Calculated properties

r2SCAN gives the yttrium iridium silicide Y2Ir3Si in P63/mmc, No. 194 a states at the Fermi level per eV per atom of its element (Y 4d) of 0.37, a states at the Fermi level per eV per atom of its element (Ir 5d) of 0.55 and a states at the Fermi level per eV per atom of its element (Si 3p) of 0.38.
r2SCAN+rVV10 predicts that the thallium ytterbium selenide Tl3YbSe3 in P21/m, No. 11 has a states at the Fermi level per eV per atom of its element (Tl 6s) of 0.032, a states at the Fermi level per eV per atom of its element (Tl 6p) of 0.024, a states at the Fermi level per eV per atom of its element (Yb 5d) of 0.019, a states at the Fermi level per eV per atom of its element (Yb 4f) of 1.93 and a states at the Fermi level per eV per atom of its element (Se 4p) of 0.25.
r2SCAN predicts that Sc4IrGa3 in P4/mmm has a states at the Fermi level per eV per atom of its element (Sc 3d) of 0.44, a states at the Fermi level per eV per atom of its element (Ir 5d) of 0.80, a states at the Fermi level per eV per atom of its element (Ga 4s) of 0.046 and a states at the Fermi level per eV per atom of its element (Ga 4p) of 0.16.
r2SCAN predicts that Zr3Ir2PdZnGa2 in Amm2 has a states at the Fermi level per eV per atom of its element (Zr 4d) of 0.53, a states at the Fermi level per eV per atom of its element (Ir 5d) of 0.37, a states at the Fermi level per eV per atom of its element (Pd 4d) of 0.16, a states at the Fermi level per eV per atom of its element (Zn 3d) of 0.008, a states at the Fermi level per eV per atom of its element (Ga 4s) of 0.026 and a states at the Fermi level per eV per atom of its element (Ga 4p) of 0.38.
r2SCAN gives La3Ir7Cu2 intermetallic in R-3m, No. 166 a states at the Fermi level per eV per atom of its element (La 5d) of 0.21, a states at the Fermi level per eV per atom of its element (La 4f) of 0.041, a states at the Fermi level per eV per atom of its element (Ir 5d) of 0.77 and a states at the Fermi level per eV per atom of its element (Cu 3d) of 0.22.
r2SCAN predicts that Ca2Au2Zn intermetallic in Immm, No. 71 has a states at the Fermi level per eV per atom of its element (Ca 3d) of 0.36, a states at the Fermi level per eV per atom of its element (Au 5d) of 0.049 and a states at the Fermi level per eV per atom of its element (Zn 3d) of 0.005.
r2SCAN gives Y2CuAl3 intermetallic in Cm, No. 8 a states at the Fermi level per eV per atom of its element (Y 4d) of 0.86, a states at the Fermi level per eV per atom of its element (Cu 3d) of 0.096 and a states at the Fermi level per eV per atom of its element (Al 3p) of 0.27.
r2SCAN predicts that LaNi3Ga4 intermetallic in P4/mmm, No. 123 has a states at the Fermi level per eV per atom of its element (La 5d) of 0.72, a states at the Fermi level per eV per atom of its element (La 4f) of 0.091, a states at the Fermi level per eV per atom of its element (Ni 3d) of 0.58, a states at the Fermi level per eV per atom of its element (Ga 4s) of 0.052 and a states at the Fermi level per eV per atom of its element (Ga 4p) of 0.37.